Simulation summary

## SnMg (Amm2)
DFT (r2SCAN) results
volume: 24 Å³ per atom